Computed values

Ca₂FeO₄ (space group I4₁/acd); r2SCAN+U; average Ca Bader charge: 1.59 e; average Fe Bader charge: 1.96 e; average O Bader charge: -1.29 e
Cs2NbBr5Cl (space group I4mm); r2SCAN+rVV10; average Cs Bader charge: 0.86 e; average Nb Bader charge: 2.02 e; average Br Bader charge: -0.62 e; average Cl Bader charge: -0.62 e
Ba₂GeBiAs (space group P2₁/m); r2SCAN+rVV10; average Ba Bader charge: 1.30 e; average Ge Bader charge: -0.34 e; average Bi Bader charge: -0.91 e; average As Bader charge: -1.35 e
LiMgPdSn-type MnFeCoGe; DFT (r2SCAN); average Mn Bader charge: 0.55 e; average Fe Bader charge: -0.15 e; average Co Bader charge: -0.25 e; average Ge Bader charge: -0.15 e
Cs₂TlLaF₆ (space group P2₁/c); DFT (r2SCAN); average Cs Bader charge: 0.91 e; average Tl Bader charge: 0.87 e; average La Bader charge: 2.30 e; average F Bader charge: -0.83 e
BaNi₅P₃ (space group Cmcm); DFT (r2SCAN); average Ba Bader charge: 1.24 e; average Ni Bader charge: 0.12 e; average P Bader charge: -0.61 e
LiScCoSb (space group F-43m); DFT (r2SCAN); average Li Bader charge: 0.83 e; average Sc Bader charge: 1.36 e; average Co Bader charge: -1.02 e; average Sb Bader charge: -1.17 e
beta-Ga2Se3 (space group Cc); DFT (r2SCAN); average Ga Bader charge: 1.06 e; average Se Bader charge: -0.71 e
C₁₈H₂₀CuN₆O₈ (space group P-1); r2SCAN+rVV10; average Cu Bader charge: 1.26 e; average C Bader charge: 0.46 e; average O Bader charge: -1.26 e; average N Bader charge: -0.99 e; average H Bader charge: 0.33 e
Rb₃CoRh₂S₆ (space group C2/m); DFT (r2SCAN); average Rb Bader charge: 0.78 e; average Co Bader charge: 0.84 e; average Rh Bader charge: 0.60 e; average S Bader charge: -0.73 e
Pd₂CuAl₃ (space group P4/mmm); DFT (r2SCAN); average Pd Bader charge: -1.91 e; average Cu Bader charge: -1.28 e; average Al Bader charge: 1.70 e
La2RhGe3 (space group P6/mmm); DFT (r2SCAN); average La Bader charge: 1.55 e; average Rh Bader charge: -1.03 e; average Ge Bader charge: -0.69 e
Y₂Ru₅ZnB₂ (space group P4/mbm); DFT (r2SCAN); average Y Bader charge: 1.61 e; average Ru Bader charge: -0.50 e; average Zn Bader charge: 0.04 e; average B Bader charge: -0.38 e
Cs₂LiCdSb₂ (space group Ibam); r2SCAN+rVV10; average Cs Bader charge: 0.68 e; average Li Bader charge: 0.87 e; average Cd Bader charge: 0.22 e; average Sb Bader charge: -1.22 e
Li4CuH5 (space group R-3m); DFT (r2SCAN); average Li Bader charge: 0.87 e; average Cu Bader charge: 0.33 e; average H Bader charge: -0.76 e
ZrBr2 (space group P-1); r2SCAN+rVV10; average Zr Bader charge: 1.30 e; average Br Bader charge: -0.65 e
MgAlBO4 (space group Pnma); DFT (r2SCAN); average Mg Bader charge: 1.77 e; average Al Bader charge: 2.59 e; average B Bader charge: 2.41 e; average O Bader charge: -1.69 e
Sr₃GaSn₃ (space group C2/m); DFT (r2SCAN); average Sr Bader charge: 1.33 e; average Ga Bader charge: -0.47 e; average Sn Bader charge: -1.17 e
lead sesquioxide (space group Pmn2₁); DFT (r2SCAN); average Pb Bader charge: 1.72 e; average O Bader charge: -1.14 e
SrNiPdGa2 (space group I-4m2); DFT (r2SCAN); average Sr Bader charge: 1.40 e; average Ni Bader charge: -0.42 e; average Pd Bader charge: -0.82 e; average Ga Bader charge: -0.08 e
KRhPu₂S₄ (space group Cmcm); DFT (r2SCAN); average K Bader charge: 0.83 e; average Rh Bader charge: 0.07 e; average Pu Bader charge: 1.77 e; average S Bader charge: -1.11 e
Y2W2Si2C (space group C2/m); DFT (r2SCAN); average Y Bader charge: 1.71 e; average W Bader charge: 0.24 e; average Si Bader charge: -1.05 e; average C Bader charge: -1.81 e
RbCaBrCl₂ (space group P4mm); r2SCAN+rVV10; average Rb Bader charge: 0.89 e; average Ca Bader charge: 1.57 e; average Br Bader charge: -0.81 e; average Cl Bader charge: -0.83 e
LaNiZr₂N₄ (space group Cmcm); DFT (r2SCAN); average La Bader charge: 1.82 e; average Ni Bader charge: 0.51 e; average Zr Bader charge: 2.26 e; average N Bader charge: -1.71 e
BaZn2P2 (space group I4/mmm); DFT (r2SCAN); average Ba Bader charge: 1.40 e; average Zn Bader charge: 0.61 e; average P Bader charge: -1.31 e
NiTeSe4 (space group C2/m); r2SCAN+rVV10; average Ni Bader charge: 0.54 e; average Te Bader charge: 0.82 e; average Se Bader charge: -0.34 e
HfNi3Pt4 (space group I4/mmm); DFT (r2SCAN); average Hf Bader charge: 1.92 e; average Ni Bader charge: 0.27 e; average Pt Bader charge: -0.69 e
IrPdZn₅ (space group P4/mmm); DFT (r2SCAN); average Ir Bader charge: -1.15 e; average Pd Bader charge: -0.67 e; average Zn Bader charge: 0.36 e
Cs₂SrYbSb₂ (space group P-4m2); r2SCAN+rVV10; average Cs Bader charge: 0.69 e; average Sr Bader charge: 1.33 e; average Yb Bader charge: 1.26 e; average Sb Bader charge: -1.98 e
Y₃Mg₁₁ (space group Immm); DFT (r2SCAN); average Y Bader charge: 1.20 e; average Mg Bader charge: -0.26 e
Mg5Ag2In2 (space group Cmce); DFT (r2SCAN); average Mg Bader charge: 1.46 e; average Ag Bader charge: -2.11 e; average In Bader charge: -1.55 e
BaBi₅ (space group Immm); r2SCAN+rVV10; average Ba Bader charge: 1.23 e; average Bi Bader charge: -0.25 e